Computed values

At the RPBE on r²SCAN+rVV10 geometries level, a ferroelectric o-phase (Pca21) ZrO2 (001) layer between two grounded Ti-terminated TiN (111) contacts (8 cation planes thick, rock-salt TiN strained to fit the film, abrupt single-domain model, polarization counted from cubic fluorite, with 1/2 N added for each outermost cation at its top interface, at the bottom electrode) (remark: the same calculation in r2SCAN+rVV10 missed its lab check; a band edge is near the Fermi level in r2SCAN+rVV10, so carriers may spill into the film; electrons in the film probably pin an interface's barrier; includes any change in the interface's bonding) shows a ΔΦB for electrons (P away from electrode − P toward electrode) of 0.59 eV.

According to PBEsol with a finer k-mesh on r²SCAN+rVV10 geometries, (0001)-oriented wurtzite-type AlN between Ru(0001) electrodes at zero bias (8 cation planes thick, hcp Ru strained to fit the film, abrupt single-domain model, with 2/3 N added for each outermost cation at its top interface, at the top electrode) (remark: the same calculation in r2SCAN+rVV10 missed its lab check; includes any change in the interface's bonding) has a ΔΦB for electrons (P away from electrode − P toward electrode) of -1.15 eV.

According to PBEsol with a finer k-mesh on r²SCAN+rVV10 geometries, an orthorhombic (Pca2_1) HfO2(001) ferroelectric capacitor with Mo(110) electrodes at zero bias (10 cation planes thick, bcc Mo strained to fit the film, abrupt single-domain model, polarization counted from cubic fluorite) (remark: the same calculation in r2SCAN+rVV10 missed its lab check; includes any change in the interface's bonding) has a ΔΦB for electrons (P away from electrode − P toward electrode) of -0.43 eV.

At the PBEsol with a finer k-mesh on r²SCAN+rVV10 geometries level, a short-circuited RuAl(110)/Hf0.5Zr0.5O2(001)/RuAl(110) capacitor with a ferroelectric Pca2_1 film (8 cation planes thick, ordered alloy, CsCl-type RuAl strained to fit the film, abrupt single-domain model, polarization counted from cubic fluorite, with 1 O removed for each outermost cation at its top interface, at the top electrode) (remark: the same calculation in r2SCAN+rVV10 missed its lab check; a band edge may be pinned at the Fermi level; includes any change in the interface's bonding) shows a ΔΦB for electrons (P away from electrode − P toward electrode) of 1.00 eV.

At the TASK on r²SCAN+rVV10 geometries level, a short-circuited Al(111)/wurtzite Al0.86B0.14N(0001)/Al(111) capacitor (8 cation planes thick, ordered alloy with zigzag chains of the rarer cation, fcc Al strained to fit the film, abrupt single-domain model) (remark: the same calculation in r2SCAN+rVV10 missed its lab check; the electrode is strained by up to 5.2%; an electrode reconstructed; includes any change in the interface's bonding) shows a ΔΦB for electrons (P away from electrode − P toward electrode) of -0.07 eV.

At the RPBE on r²SCAN+rVV10 geometries level, a wurtzite-type ZnO(0001) capacitor with Zr-terminated ZrN(111) electrodes at zero bias (8 cation planes thick, rock-salt ZrN strained to fit the film, single domain) (remark: the same calculation in r2SCAN+rVV10 missed its lab check; an interface reacted; sensitive to the k-mesh; a band edge is near the Fermi level in r2SCAN+rVV10, so carriers may spill into the film; includes any change in the interface's bonding) shows a ΔΦB for electrons (P away from electrode − P toward electrode) of 0.04 eV.

According to PBEsol with a finer k-mesh on r²SCAN+rVV10 geometries, the short-circuited CoSi2/o-Hf0.5Zr0.5O2/CoSi2 heterostructure (polar Pca2_1 phase, Si-terminated electrodes, all layers (001)-oriented) (8 cation planes thick, ordered alloy, fluorite-type CoSi2 strained to fit the film, abrupt single-domain model, polarization counted from cubic fluorite, with 1 O added for each outermost cation at its top interface, at the bottom electrode) (remark: the same calculation in r2SCAN+rVV10 missed its lab check; the electrode is strained by up to 5.1%; an electrode reconstructed; includes any change in the interface's bonding) has a ΔΦB for electrons (P away from electrode − P toward electrode) of -0.08 eV.

According to LDA on r²SCAN+rVV10 geometries, a shorted capacitor of polar (Pca21) Hf0.5Zr0.5O2 (001) between Mo(110) electrodes (8 cation planes thick, ordered alloy, bcc Mo strained to fit the film, abrupt single-domain model, polarization counted from cubic fluorite, with 1/2 H added for each outermost cation at its top interface, at the top electrode) (remark: the same calculation in r2SCAN+rVV10 missed its lab check; includes any change in the interface's bonding) has a ΔΦB for electrons (P away from electrode − P toward electrode) of -0.40 eV.

According to r²SCAN+rVV10, an orthorhombic (Pca2_1) ZrO2(001) ferroelectric capacitor with W(110) electrodes at zero bias (8 cation planes thick, bcc W strained to fit the film, abrupt single-domain model, polarization counted from cubic fluorite, with 1/2 F added for each outermost cation at its top interface, at the bottom electrode) (remark: this method missed its lab check; includes any change in the interface's bonding) has a ΔΦB for electrons (P away from electrode − P toward electrode) of -0.31 eV and an effective screening length λ_eff of -0.023 Å.

At the PBEsol with a finer k-mesh on r²SCAN+rVV10 geometries level, a ferroelectric o-phase (Pca21) Hf0.5Zr0.5O2 (001) layer between two grounded Ti-terminated TiN (111) contacts (8 cation planes thick, ordered alloy, rock-salt TiN strained to fit the film, abrupt single-domain model, polarization counted from cubic fluorite, with 1/2 O removed and 1/2 F added for each outermost cation at its top interface, at the bottom electrode) (remark: the same calculation in r2SCAN+rVV10 missed its lab check; includes any change in the interface's bonding) shows a ΔΦB for electrons (P away from electrode − P toward electrode) of 0.42 eV.

According to spin-polarized r²SCAN+rVV10 on geometries relaxed without spin, a ferroelectric o-phase (Pca21) Hf0.5Zr0.5O2 (001) layer between two grounded Ta-terminated TaN (111) contacts (8 cation planes thick, ordered alloy, rock-salt TaN strained to fit the film, abrupt single-domain model, polarization counted from cubic fluorite, with 1/2 O added for each outermost cation at its top interface, at the bottom electrode) (remark: the same calculation in r2SCAN+rVV10 missed its lab check; an electrode reconstructed; includes any change in the interface's bonding) has a ΔΦB for electrons (P away from electrode − P toward electrode) of -0.76 eV.

According to LDA on r²SCAN+rVV10 geometries, a ferroelectric o-phase (Pca21) HfO2 (001) layer between two grounded Ti-terminated TiN (111) contacts (8 cation planes thick, rock-salt TiN strained to fit the film, abrupt single-domain model, polarization counted from cubic fluorite, with 1/2 O added for each outermost cation at its top interface, at the top electrode) (remark: the same calculation in r2SCAN+rVV10 missed its lab check; includes any change in the interface's bonding) has a ΔΦB for electrons (P away from electrode − P toward electrode) of 0.05 eV.

According to RPBE on r²SCAN+rVV10 geometries, a ferroelectric o-phase (Pca21) Hf0.5Zr0.5O2 (001) layer between two grounded O-terminated IrO2 (100) contacts (8 cation planes thick, ordered alloy, rutile IrO2 strained to fit the film, abrupt single-domain model, polarization counted from cubic fluorite, with 1 O added for each outermost cation at its top interface, at the top electrode) (remark: the same calculation in r2SCAN+rVV10 missed its lab check; carriers spilled into the film in r2SCAN+rVV10, so barriers and fields reflect a pinned band edge, not the interface; includes any change in the interface's bonding) has a ΔΦB for electrons (P away from electrode − P toward electrode) of -1.16 eV.

At the RPBE on r²SCAN+rVV10 geometries level, an orthorhombic (Pca2_1) Hf0.5Zr0.5O2(111) ferroelectric capacitor with Ru(0001) electrodes at zero bias (6 cation planes thick, ordered alloy, hcp Ru strained to fit the film, abrupt single-domain model, polarization counted from cubic fluorite, with Ge in place of all the outermost cations at its top interface, at the bottom electrode) (remark: the same calculation in r2SCAN+rVV10 missed its lab check; includes any change in the interface's bonding) shows a ΔΦB for electrons (P away from electrode − P toward electrode) of -0.19 eV.

At the PBEsol with a finer k-mesh on r²SCAN+rVV10 geometries level, FE Hf0.5Zr0.5O2(111) (Pca2_1) between (111)-oriented platinum plates with no voltage across them (6 cation planes thick, ordered alloy, fcc Pt strained to fit the film, abrupt single-domain model, polarization counted from cubic fluorite, with W in place of all the outermost cations and 1 O added for each outermost cation at its top interface, at the bottom electrode) (remark: the same calculation in r2SCAN+rVV10 missed its lab check; an electrode reconstructed; sensitive to spin; includes any change in the interface's bonding) shows a ΔΦB for electrons (P away from electrode − P toward electrode) of -0.04 eV.